compound  space group  method  remark  magnetic moment [μ_B/atom]
monoclinic Ba<sub>2</sub>Ag(PO<sub>4</sub>)<sub>2</sub>  C2/m, monoclinic  r²SCAN  -  0.00
monoclinic TaMoO<sub>4</sub>  P2/c, monoclinic  r²SCAN  -  0.00
hexagonal IrBe<sub>2</sub>  P-62m, hexagonal  PBE  -  0.00
orthorhombic CeReC<sub>2</sub>  Pnma, orthorhombic  r²SCAN  -  0.00
orthorhombic CoIn<sub>2</sub>  Fddd, orthorhombic  PBE  -  0.00
hexagonal LiEu<sub>3</sub>N<sub>2</sub>  P-6m2, hexagonal  r²SCAN  -  3.45
PbSnTe2  Pmc21  r2SCAN+rVV10  -  0.00
orthorhombic AgInOCl<sub>2</sub>  Pmmn, orthorhombic  r2SCAN+rVV10  -  0.00
double perovskite Sr<sub>2</sub>YbRuO<sub>6</sub>  -  r²SCAN  -  0.00
Laves phase CsBi2  Fd-3m  r²SCAN  -  0.00
hexagonal Ca<sub>2</sub>EuPt<sub>3</sub>P<sub>3</sub>  P-62m, hexagonal  r2SCAN+rVV10  the magnetic order is undecided  0.73
rhombohedral Sr<sub>2</sub>NiRhO<sub>6</sub>  R-3, rhombohedral  r2SCAN+U  -  0.00
zinc-blende FeN  F-43m  PBE  -  0.00
monoclinic Pb<sub>2</sub>O(SO<sub>4</sub>) (dilead oxide sulfate)  C2/m, monoclinic  PBE  -  0.00
HgO  P42/ncm  rev-vdW-DF2  -  0.00
monoclinic As<sub>4</sub>S<sub>4</sub> (arsenic monosulfide)  C2/c, monoclinic  r2SCAN+D4  -  0.00